First-principles data

crystal & case & theory & remark & result \\
\hline
gaseous SnCl2(OH) & name: dichloro(hydroxo)tin & G0W0@ωB97X-D3(BJ)//ωB97X-D3(BJ) & not checked against measurements & electron binding energy of occupied level 7, numbered downward from the highest with degenerate levels taken together 12.7 eV; electron binding energy of occupied level 8, numbered downward from the highest with degenerate levels taken together 13.0 eV; electron binding energy of occupied level 9, numbered downward from the highest with degenerate levels taken together 13.3 eV; electron binding energy of occupied level 10, numbered downward from the highest with degenerate levels taken together 13.4 eV; electron binding energy of occupied level 11, numbered downward from the highest with degenerate levels taken together 13.8 eV; electron binding energy of occupied level 12, numbered downward from the highest with degenerate levels taken together 15.4 eV \\
gaseous AsO2 & name: arsenic dioxide & G0W0@ωB97X-D3(BJ)//ωB97X-D3(BJ) & not checked against measurements & electron binding energy of occupied level 7, numbered downward from the highest with degenerate levels taken together 14.3 eV; electron binding energy of occupied level 8, numbered downward from the highest with degenerate levels taken together 15.3 eV; electron binding energy of occupied level 9, numbered downward from the highest with degenerate levels taken together 18.3 eV; electron binding energy of occupied level 10, numbered downward from the highest with degenerate levels taken together 19.1 eV; electron binding energy of occupied level 11, numbered downward from the highest with degenerate levels taken together 29.3 eV; electron binding energy of occupied level 12, numbered downward from the highest with degenerate levels taken together 30.3 eV \\
gaseous TiF2Cl & name: chlorodifluorotitanium & G0W0@ωB97X-D3(BJ)//ωB97X-D3(BJ) & not checked against measurements & electron binding energy of occupied level 7, numbered downward from the highest with degenerate levels taken together 16.2 eV; electron binding energy of occupied level 8, numbered downward from the highest with degenerate levels taken together 16.4 eV; electron binding energy of occupied level 9, numbered downward from the highest with degenerate levels taken together 24.7 eV; electron binding energy of occupied level 10, numbered downward from the highest with degenerate levels taken together 36.2 eV \\
gaseous PtF6 & name: platinum hexafluoride & G0W0@ωB97X-D3(BJ)//ωB97X-D3(BJ) & not checked against measurements & electron binding energy of occupied level 7, numbered downward from the highest with degenerate levels taken together 16.0 eV; electron binding energy of occupied level 8, numbered downward from the highest with degenerate levels taken together 16.4 eV; electron binding energy of occupied level 9, numbered downward from the highest with degenerate levels taken together 17.1 eV; electron binding energy of occupied level 10, numbered downward from the highest with degenerate levels taken together 17.4 eV; electron binding energy of occupied level 11, numbered downward from the highest with degenerate levels taken together 18.9 eV; electron binding energy of occupied level 12, numbered downward from the highest with degenerate levels taken together 19.2 eV \\
gaseous CH3CF3 & name: 1,1,1-trifluoroethane & G0W0@ωB97X-D3(BJ)//ωB97X-D3(BJ) & not checked against measurements & electron binding energy of occupied level 7, numbered downward from the highest with degenerate levels taken together 20.3 eV; electron binding energy of occupied level 8, numbered downward from the highest with degenerate levels taken together 22.7 eV; electron binding energy of occupied level 9, numbered downward from the highest with degenerate levels taken together 25.8 eV; electron binding energy of occupied level 10, numbered downward from the highest with degenerate levels taken together 38.5 eV; electron binding energy of occupied level 11, numbered downward from the highest with degenerate levels taken together 40.9 eV \\
gaseous TiF(OH)2 & name: fluorodihydroxotitanium & G0W0@ωB97X-D3(BJ)//ωB97X-D3(BJ) & not checked against measurements & electron binding energy of occupied level 7, numbered downward from the highest with degenerate levels taken together 17.5 eV; electron binding energy of occupied level 8, numbered downward from the highest with degenerate levels taken together 30.5 eV; electron binding energy of occupied level 9, numbered downward from the highest with degenerate levels taken together 34.9 eV \\
gaseous TaO(OH)3 & name: trihydroxooxotantalum & G0W0@ωB97X-D3(BJ)//ωB97X-D3(BJ) & not checked against measurements & electron binding energy of occupied level 7, numbered downward from the highest with degenerate levels taken together 31.1 eV \\
gaseous ReOF3 & name: trifluorooxorhenium & G0W0@ωB97X-D3(BJ)//ωB97X-D3(BJ) & not checked against measurements & electron binding energy of occupied level 7, numbered downward from the highest with degenerate levels taken together 15.2 eV; electron binding energy of occupied level 8, numbered downward from the highest with degenerate levels taken together 15.8 eV; electron binding energy of occupied level 9, numbered downward from the highest with degenerate levels taken together 16.6 eV; electron binding energy of occupied level 10, numbered downward from the highest with degenerate levels taken together 17.1 eV; electron binding energy of occupied level 11, numbered downward from the highest with degenerate levels taken together 17.5 eV; electron binding energy of occupied level 12, numbered downward from the highest with degenerate levels taken together 17.8 eV \\
gaseous ZrCpF2 & name: (cyclopentadienyl)difluorozirconium & G0W0@ωB97X-D3(BJ)//ωB97X-D3(BJ) & not checked against measurements & electron binding energy of occupied level 7, numbered downward from the highest with degenerate levels taken together 13.9 eV; electron binding energy of occupied level 8, numbered downward from the highest with degenerate levels taken together 13.9 eV; electron binding energy of occupied level 9, numbered downward from the highest with degenerate levels taken together 14.2 eV; electron binding energy of occupied level 10, numbered downward from the highest with degenerate levels taken together 14.3 eV; electron binding energy of occupied level 11, numbered downward from the highest with degenerate levels taken together 14.3 eV; electron binding energy of occupied level 12, numbered downward from the highest with degenerate levels taken together 14.7 eV \\
gaseous WCl2Br3 & name: tribromodichlorotungsten & G0W0@ωB97X-D3(BJ)//ωB97X-D3(BJ) & not checked against measurements & electron binding energy of occupied level 7, numbered downward from the highest with degenerate levels taken together 11.5 eV; electron binding energy of occupied level 8, numbered downward from the highest with degenerate levels taken together 12.4 eV; electron binding energy of occupied level 9, numbered downward from the highest with degenerate levels taken together 12.7 eV; electron binding energy of occupied level 10, numbered downward from the highest with degenerate levels taken together 13.1 eV; electron binding energy of occupied level 11, numbered downward from the highest with degenerate levels taken together 13.5 eV; electron binding energy of occupied level 12, numbered downward from the highest with degenerate levels taken together 13.6 eV \\
gaseous Cr(C6H6)(CO)2 & name: (benzene)dicarbonylchromium & G0W0@ωB97X-D3(BJ)//ωB97X-D3(BJ) & not checked against measurements; a ground state's spin is unsure & electron binding energy of occupied level 7, numbered downward from the highest with degenerate levels taken together 10.6 eV; electron binding energy of occupied level 8, numbered downward from the highest with degenerate levels taken together 10.7 eV; electron binding energy of occupied level 9, numbered downward from the highest with degenerate levels taken together 12.9 eV; electron binding energy of occupied level 10, numbered downward from the highest with degenerate levels taken together 13.5 eV; electron binding energy of occupied level 11, numbered downward from the highest with degenerate levels taken together 14.8 eV; electron binding energy of occupied level 12, numbered downward from the highest with degenerate levels taken together 14.9 eV \\
gaseous RhCp(C2H4)2 & name: (cyclopentadienyl)bis(ethylene)rhodium & G0W0@ωB97X-D3(BJ)//ωB97X-D3(BJ) & not checked against measurements & electron binding energy of occupied level 7, numbered downward from the highest with degenerate levels taken together 10.5 eV; electron binding energy of occupied level 8, numbered downward from the highest with degenerate levels taken together 10.7 eV; electron binding energy of occupied level 9, numbered downward from the highest with degenerate levels taken together 12.0 eV; electron binding energy of occupied level 10, numbered downward from the highest with degenerate levels taken together 12.8 eV; electron binding energy of occupied level 11, numbered downward from the highest with degenerate levels taken together 13.2 eV; electron binding energy of occupied level 12, numbered downward from the highest with degenerate levels taken together 13.5 eV \\
gaseous WF5(NHMe) & name: pentafluoro(methylamido)tungsten & G0W0@ωB97X-D3(BJ)//ωB97X-D3(BJ) & not checked against measurements & electron binding energy of occupied level 7, numbered downward from the highest with degenerate levels taken together 15.9 eV; electron binding energy of occupied level 8, numbered downward from the highest with degenerate levels taken together 16.0 eV; electron binding energy of occupied level 9, numbered downward from the highest with degenerate levels taken together 16.3 eV; electron binding energy of occupied level 10, numbered downward from the highest with degenerate levels taken together 16.3 eV; electron binding energy of occupied level 11, numbered downward from the highest with degenerate levels taken together 17.1 eV; electron binding energy of occupied level 12, numbered downward from the highest with degenerate levels taken together 17.3 eV \\
gaseous SiCl2(OMe) & name: dichloro(methoxo)silicon & G0W0@ωB97X-D3(BJ)//ωB97X-D3(BJ) & not checked against measurements & electron binding energy of occupied level 7, numbered downward from the highest with degenerate levels taken together 12.8 eV; electron binding energy of occupied level 8, numbered downward from the highest with degenerate levels taken together 13.1 eV; electron binding energy of occupied level 9, numbered downward from the highest with degenerate levels taken together 13.5 eV; electron binding energy of occupied level 10, numbered downward from the highest with degenerate levels taken together 14.1 eV; electron binding energy of occupied level 11, numbered downward from the highest with degenerate levels taken together 14.3 eV; electron binding energy of occupied level 12, numbered downward from the highest with degenerate levels taken together 15.6 eV \\
gaseous CuS & name: copper monosulfide & G0W0@ωB97X-D3(BJ)//ωB97X-D3(BJ) & not checked against measurements & electron binding energy of occupied level 7, numbered downward from the highest with degenerate levels taken together 11.5 eV; electron binding energy of occupied level 8, numbered downward from the highest with degenerate levels taken together 11.7 eV; electron binding energy of occupied level 9, numbered downward from the highest with degenerate levels taken together 11.7 eV; electron binding energy of occupied level 10, numbered downward from the highest with degenerate levels taken together 19.6 eV; electron binding energy of occupied level 11, numbered downward from the highest with degenerate levels taken together 20.7 eV \\
gaseous IrMeCl & name: chloro(methyl)iridium & G0W0@ωB97X-D3(BJ)//ωB97X-D3(BJ) & not checked against measurements; a ground state's spin is unsure & electron binding energy of occupied level 7, numbered downward from the highest with degenerate levels taken together 10.3 eV; electron binding energy of occupied level 8, numbered downward from the highest with degenerate levels taken together 11.5 eV; electron binding energy of occupied level 9, numbered downward from the highest with degenerate levels taken together 11.6 eV; electron binding energy of occupied level 10, numbered downward from the highest with degenerate levels taken together 12.1 eV; electron binding energy of occupied level 11, numbered downward from the highest with degenerate levels taken together 12.6 eV; electron binding energy of occupied level 12, numbered downward from the highest with degenerate levels taken together 13.1 eV \\
gaseous TaClBr2 & name: dibromochlorotantalum & G0W0@ωB97X-D3(BJ)//ωB97X-D3(BJ) & not checked against measurements; a ground state's spin is unsure & electron binding energy of occupied level 7, numbered downward from the highest with degenerate levels taken together 12.2 eV; electron binding energy of occupied level 8, numbered downward from the highest with degenerate levels taken together 12.7 eV; electron binding energy of occupied level 9, numbered downward from the highest with degenerate levels taken together 13.1 eV; electron binding energy of occupied level 10, numbered downward from the highest with degenerate levels taken together 14.3 eV; electron binding energy of occupied level 11, numbered downward from the highest with degenerate levels taken together 23.9 eV; electron binding energy of occupied level 12, numbered downward from the highest with degenerate levels taken together 25.4 eV \\
gaseous IrCp(CO)(thf) & name: carbonyl(cyclopentadienyl)(tetrahydrofuran)iridium & G0W0@ωB97X-D3(BJ)//ωB97X-D3(BJ) & not checked against measurements & electron binding energy of occupied level 7, numbered downward from the highest with degenerate levels taken together 11.4 eV; electron binding energy of occupied level 8, numbered downward from the highest with degenerate levels taken together 12.6 eV; electron binding energy of occupied level 9, numbered downward from the highest with degenerate levels taken together 12.9 eV; electron binding energy of occupied level 10, numbered downward from the highest with degenerate levels taken together 13.1 eV; electron binding energy of occupied level 11, numbered downward from the highest with degenerate levels taken together 13.4 eV; electron binding energy of occupied level 12, numbered downward from the highest with degenerate levels taken together 13.8 eV \\
gaseous In(NCO)2 & name: bis(isocyanato)indium & G0W0@ωB97X-D3(BJ)//ωB97X-D3(BJ) & not checked against measurements & electron binding energy of occupied level 7, numbered downward from the highest with degenerate levels taken together 16.0 eV; electron binding energy of occupied level 8, numbered downward from the highest with degenerate levels taken together 16.9 eV; electron binding energy of occupied level 9, numbered downward from the highest with degenerate levels taken together 17.4 eV; electron binding energy of occupied level 10, numbered downward from the highest with degenerate levels taken together 17.8 eV; electron binding energy of occupied level 11, numbered downward from the highest with degenerate levels taken together 25.9 eV; electron binding energy of occupied level 12, numbered downward from the highest with degenerate levels taken together 28.5 eV \\
gaseous OsI4 & name: osmium tetraiodide & G0W0@ωB97X-D3(BJ)//ωB97X-D3(BJ) & not checked against measurements & electron binding energy of occupied level 7, numbered downward from the highest with degenerate levels taken together 21.2 eV; electron binding energy of occupied level 8, numbered downward from the highest with degenerate levels taken together 21.7 eV \\
gaseous Ru(C2Me2)(CO)3 & name: (2-butyne)tricarbonylruthenium & G0W0@ωB97X-D3(BJ)//ωB97X-D3(BJ) & not checked against measurements & electron binding energy of occupied level 7, numbered downward from the highest with degenerate levels taken together 14.8 eV; electron binding energy of occupied level 8, numbered downward from the highest with degenerate levels taken together 14.9 eV; electron binding energy of occupied level 9, numbered downward from the highest with degenerate levels taken together 14.9 eV; electron binding energy of occupied level 10, numbered downward from the highest with degenerate levels taken together 15.4 eV; electron binding energy of occupied level 11, numbered downward from the highest with degenerate levels taken together 15.7 eV; electron binding energy of occupied level 12, numbered downward from the highest with degenerate levels taken together 15.9 eV \\
gaseous C6F6 & name: hexafluorobenzene & G0W0@ωB97X-D3(BJ)//ωB97X-D3(BJ) & - & electron binding energy of occupied level 7, numbered downward from the highest with degenerate levels taken together 17.8 eV; electron binding energy of occupied level 8, numbered downward from the highest with degenerate levels taken together 18.4 eV; electron binding energy of occupied level 9, numbered downward from the highest with degenerate levels taken together 18.9 eV \\
gaseous B(allyl)Cl2 & name: (allyl)dichloroborane & G0W0@ωB97X-D3(BJ)//ωB97X-D3(BJ) & - & electron binding energy of occupied level 7, numbered downward from the highest with degenerate levels taken together 14.0 eV; electron binding energy of occupied level 8, numbered downward from the highest with degenerate levels taken together 14.3 eV; electron binding energy of occupied level 9, numbered downward from the highest with degenerate levels taken together 14.8 eV; electron binding energy of occupied level 10, numbered downward from the highest with degenerate levels taken together 15.5 eV; electron binding energy of occupied level 11, numbered downward from the highest with degenerate levels taken together 16.3 eV; electron binding energy of occupied level 12, numbered downward from the highest with degenerate levels taken together 17.2 eV \\
gaseous RuO2H2 & name: dihydridodioxoruthenium & G0W0@ωB97X-D3(BJ)//ωB97X-D3(BJ) & not checked against measurements & electron binding energy of occupied level 7, numbered downward from the highest with degenerate levels taken together 15.6 eV; electron binding energy of occupied level 8, numbered downward from the highest with degenerate levels taken together 16.5 eV; electron binding energy of occupied level 9, numbered downward from the highest with degenerate levels taken together 28.9 eV; electron binding energy of occupied level 10, numbered downward from the highest with degenerate levels taken together 30.1 eV \\